Computed values

Crystal & Symmetry & Functional & Formation energy [eV/atom] \\
\hline
Pd8Cu2Sb & No. 12 & r2SCAN meta-GGA & -0.20 \\
Na4ZnNp3N8 & R-3m & r2SCAN meta-GGA & -0.82 \\
Cs8OI3Br3 & No. 166 & r2SCAN+rVV10 & -1.73 \\
Ag3ReBr2Cl6 & C2/m & r2SCAN+rVV10 & -0.70 \\
Ni2AlSi3 & C2221 & r2SCAN meta-GGA & -0.42 \\
SrCaMg2Sn2 & No. 156 & r2SCAN meta-GGA & -0.61 \\
ScZn2 & No. 189 & r2SCAN meta-GGA & -0.39 \\
La6RhAu3 & No. 14 & r2SCAN meta-GGA & -0.67 \\
FrGdCdTe3 & No. 63 & r2SCAN+rVV10 & -1.27 \\
CaEuAuAs & F-43m & r2SCAN meta-GGA & -1.11 \\
Y3InO & No. 129 & r2SCAN meta-GGA & -1.53 \\
Tl5Br4F & No. 139 & r2SCAN+rVV10 & -1.05 \\
Ba2BN2Cl & No. 166 & r2SCAN meta-GGA & -1.68 \\
K2FeS2F & P-3m1 & r2SCAN meta-GGA & -1.52 \\
Ag3AsSe4 & No. 31 & r2SCAN+rVV10 & -0.09 \\
LaCo6As4 & P-6m2 & r2SCAN meta-GGA & -0.32 \\
YAu6Zn6 & No. 71 & r2SCAN meta-GGA & -0.40 \\
C14H26MnO20S2 & No. 2 & r2SCAN+U+rVV10 & -0.85 \\
Li6PdH8 & Fm-3m & r2SCAN meta-GGA & -0.35 \\
Ca2ScZrSb4 & No. 10 & r2SCAN+rVV10 & -1.03 \\
KCeFeSe3 & No. 63 & r2SCAN+rVV10 & -1.43 \\
Cs4HfTe4 & No. 121 & r2SCAN+rVV10 & -1.25 \\
CaZrIr4 & F-43m & r2SCAN meta-GGA & -0.64 \\
MgPd5Al6 & No. 65 & r2SCAN meta-GGA & -0.73 \\